We ran PBE0-D3(BJ) on r²SCAN+rVV10 geometries on the reaction Si-O + HF → Si-F + H-O of one molecule with one Si-O bond in La2Si2O7 in the amorphous state (lowest value found among bonds of this type) (remark: the same calculation in r2SCAN+rVV10 missed its lab check on reaction energies; a learned potential made the glass; the search is unsure in glasses with a metal) and found that its reaction energy (from the free gas and the empty glass, negative if favourable) is -1.13 eV.
We ran HSE06-D3(BJ)//r²SCAN+rVV10 on the reaction O-InMe2* → O-In(CH2)* + CH4 (hydrogen transfer between ligands; following O-H* + InMe3 → O-InMe2* + CH4; the grafted In is bonded to one O and one OH of the surface) on hydroxylated bixbyite In2O3(111), OH_br density = 3.4 nm⁻² (br = bridging) (1.78 nm² supercell) (remark: not checked against measurements; charge probably enters the slab's conduction band, so it's sensitive to the k-mesh and method; its electronic state is in doubt) and found that its reaction energy (to the separated products) is 2.05 eV, its reaction energy (to the adsorbed products, before desorption) is 1.86 eV and its desorption energy of the gaseous product is 0.20 eV.
When CCCHCCC(ads) → CCHCC(ads) + C2(ads) on IrAl(110) (Al/Ir termination, Al precoverage 15.6 nm⁻²) (supercell area of 1.02 nm²) is calculated with RPBE//rev-vdW-DF2 (remark: not checked against measurements; the surface itself rearranges; an adsorbed state may be short-lived), the reaction energy (each species adsorbed separately) is 0.42 eV.
When the reaction SiHI3* → SiI3* + H* on Si-terminated hexagonal MoSi2(10-11) is calculated with RPBE//rev-vdW-DF2 (remark: not checked against measurements; the surface itself rearranges; an adsorbate has partly split), the reaction energy (each species adsorbed separately) is -0.69 eV.
When the Zr(CH3)2* → Zr(CH2)(CH3)* + H* step on ZrSi2(021) with Si termination and axes c < a < b is calculated with rev-vdW-DF2 (remark: this method puts whole depositions too far uphill), the reaction energy (each species adsorbed separately) is -0.71 eV.
When cyclo[C(CH2CH3)(SiH3)CHCHCHCH]* + * → cyclo[C(CH2CH3)(SiH2)CHCHCHCH]* + H* on CoSi2(110) (Co/Si-terminated) is calculated with optB88-vdW//rev-vdW-DF2 (remark: not checked against measurements), the reaction energy (each species adsorbed separately) is -0.72 eV.
We ran PBE0-D3(BJ) on r²SCAN+rVV10 geometries on the reaction Si-H + HBr → Si-Br + H2 of one molecule with one Si-H bond in amorphous SiCN:H with a hydrogen content of 21 at.% (simulation cell Si46N32C26H28) (avg. over 3 typical bond sites) (remark: the same calculation in r2SCAN+rVV10 missed its lab check on reaction energies; the glass is a bond-switching model; this glass's gap and easiest reactions may be those of defects; many such bonds gave no path) and found that its reaction energy (from the free gas and the empty glass, with the by-product removed to the gas, negative if favourable) is -0.81 eV.
We ran rev-vdW-DF2 on the reaction Pt(CH2)(CH3)(CO)2* → Pt(CH3)(CO)2* + CH2* on Pt(111) (remark: this method puts whole depositions too far uphill; a bond is so stretched that an adsorbate may be little more than its pieces; a ligand is bound by another atom than usual) and found that its reaction energy (each species adsorbed separately) is 0.14 eV.
When the reaction Ge-O-H* + ZnEt2 → Ge-O-ZnEt* + C2H6 (next cycle's ligand exchange; following O-H* + GeCl4 → O-GeCl3* + HCl and then O-GeCl3* + H2O → O-GeCl2(OH)* + HCl and then O-GeCl2(OH)* + H2O → O-GeCl(OH)2* + HCl and then O-GeCl(OH)2* + H2O → O-Ge(OH)3* + HCl; the grafted Ge is bonded to one O of the surface) on α-cristobalite SiO2(101) slab with 4.9 single Si–OH groups per square nanometer of surface (cell area 1.63 nm²) is calculated with HSE06-D3(BJ)//r²SCAN+rVV10 with a CCSD(T) cluster correction (remark: not checked against measurements; other bonds change too), the reaction energy (from the separated reactants to the separated products) is -1.62 eV, the reaction energy (from the separated reactants to the adsorbed products, before desorption) is -1.96 eV and the desorption energy of the gaseous product is 0.34 eV.
When the RuF5* + H* → RuF4* + HF* step on the (110) surface of RuAl with mixed Al/Ru termination is calculated with rev-vdW-DF2 (remark: this method puts whole depositions too far uphill), the reaction energy (each species adsorbed separately) is 0.24 eV.
We ran optB88-vdW//rev-vdW-DF2 on the reaction ZrI4* → ZrI3* + I* on Al-terminated D023-ZrAl3(110) (remark: this method puts whole depositions too far uphill) and found that its reaction energy (each species adsorbed separately) is 0.07 eV.
We ran r²SCAN+rVV10//rev-vdW-DF2 on CCCH2CC(O)O* dissociation into CCH2CC(O)O* and C* on Ir(100) (remark: not checked against measurements) and found that its reaction energy (each species adsorbed separately) is -0.68 eV.
We ran r²SCAN on r²SCAN+rVV10 geometries on the reaction C=C + HBr → C(Br)-CH of one molecule with one C=C bond in amorphous C96H54 (a-C:H, [H] = 36 at.%) (avg. over 3 typical bond sites) (remark: the same calculation in r2SCAN+rVV10 missed its lab check on reaction energies; the glass is a bond-switching model; many such bonds gave no path) and found that its reaction energy (from the free gas and the empty glass, negative if favourable) is 1.61 eV.
We ran r²SCAN+rVV10//rev-vdW-DF2 on the elementary step Ni(CH2CHCH2)* → CH2CHCH2* + Ni* on an Si-terminated NiSi2(111) slab carrying 7.8 preadsorbed Si per nm² (supercell area of 1.15 nm²) (remark: this method puts whole depositions too far uphill; the surface itself rearranges) and found that its reaction energy (each species adsorbed separately) is -0.59 eV.
When the reaction TaH2(NH3)Cp2* → TaH(NH3)Cp2* + H* on N-terminated ε-TaN(10-11) is calculated with RPBE//rev-vdW-DF2 (remark: this method puts whole depositions too far uphill; an adsorbate's ring lies on the surface, and has nearly left its metal), the reaction energy (each species adsorbed separately) is -0.30 eV.
When the reaction CoCp2 → Co(C5H5)* + C5H5* (dissociative adsorption) on bare W(110) (1.13 nm² cell) is calculated with RPBE//r²SCAN+rVV10 (remark: not checked against measurements), the reaction energy (from the separated reactants to the product) is -3.06 eV.
When the reaction W(CH3)* → W* + CH3* on Si-terminated tetragonal WSi2(112) precovered with 14.5 Si per nm² (1.24 nm² cell) is calculated with r²SCAN+rVV10//rev-vdW-DF2 (remark: this method puts whole depositions too far uphill; the surface itself rearranges; an adsorbed state may be short-lived; the search may have missed a lower arrangement of the layer), the reaction energy (each species adsorbed separately) is -1.13 eV.
We ran RPBE//rev-vdW-DF2 on the dissociation of adsorbed SiH2Cl2 into adsorbed SiH2Cl and Cl on the I-covered, Si-terminated TaSi2(10-12) surface (6.5 I nm⁻²) (supercell area of 1.53 nm²) (remark: not checked against measurements; the surface itself rearranges; an adsorbed state may be short-lived; it may split as it lands; the search may have missed a lower arrangement of the layer) and found that its reaction energy (each species adsorbed separately) is 2.65 eV.
When the reaction CH3OH* → CH3* + OH* on Al-terminated NiAl(100) is calculated with rev-vdW-DF2 (remark: not checked against measurements), the reaction energy (each species adsorbed separately) is -2.28 eV.
When the reaction Rh(acac)3* → Rh(acac)2* + acac* on Al/Rh-terminated RhAl(110) (acac: acetylacetonate) is calculated with optB88-vdW//rev-vdW-DF2 (remark: this method puts whole depositions too far uphill), the reaction energy (each species adsorbed separately) is -1.84 eV.
When the reaction CH3CH2I* → CH3CHI* + H* on Ru(0001) precovered with 1.3 hfac per nm² (1.59 nm² cell, hfac: hexafluoroacetylacetonate) is calculated with optB88-vdW//rev-vdW-DF2 (remark: not checked against measurements), the reaction energy (each species adsorbed separately) is -0.11 eV.
When the etch step F2(g) → F (on a further Ge) + F (on the site's own Ge), with none of the surface's bonds parted, though Si-Ge is stretched to 2.9 Å (the first reaction of F2 near the Ge-Si dimer bond of (*Ge)2(*SiF)GeF) on Si0.5Ge0.5(100)-(2×1), with one F on each dimer atom (1.22 nm² cell) is calculated with RPBE//r²SCAN+rVV10 (remark: not checked against measurements; a structure isn't fully relaxed; its electronic state is in doubt; one random arrangement of the alloy), the reaction energy (from the separated reactants to the product) is -3.65 eV.
When the reaction CH3* + H* → CH4(g) (recombinative desorption) at two neighbouring top atoms (N-CH3 and N-H) on otherwise H-covered InN(000-1) (H on three top atoms in four, 1.30 nm² cell) is calculated with rev-vdW-DF2//r²SCAN+rVV10 (remark: not checked against measurements; its electronic state is in doubt), the reaction energy (to the adsorbed products, before desorption) is 3.53 eV and the desorption energy of the gaseous product is 0.12 eV.
We ran rev-vdW-DF2//r²SCAN+rVV10 on the etch step (*NH)(*O)SiF2 + HF(g) → (*NH)SiF3 + *OH (HF breaking the Si-O back bond; once the site has reacted with 1 HF) on a-Si2N2O with coverages of 1.7 nm⁻² for NH2, 3.4 nm⁻² for OH and 3.4 nm⁻² for NH (at the Si (initially F 1.58/1.60 Å, O 1.62 Å, N 1.68 Å) where the 1.62 Å bond breaks, 1.18 nm² cell area) (remark: not checked against measurements; its edge-sharing tetrahedra may be unusually reactive; one patch of a glass that a learned potential made; one site of one small amorphous model; the surface is metastable, as it has a lower form) and found that its reaction energy (from the separated reactants to the product) is -0.20 eV.